Within r²SCAN on r²SCAN+rVV10 geometries, a surface Mo atom (bonded to H and 10 Mo, and to P of the adsorbate; level with the adsorbate-free surface's top heavy atom; one of 3 alike) beside reacted PH3 (split into P (on Mo) and 3 × H (on Mo)) on clean Mo(110) (adsorption density 0.89 nm⁻²) (remark: other products may be lower) is found to have a Bader charge of Mo (ground state) of 0.28 e, a Bader charge of Mo (with the core hole, counting its charge) of -0.20 e and a range of the initial-state Mo 3d5/2 shifts over the like atoms (highest less lowest) of 0.06 eV.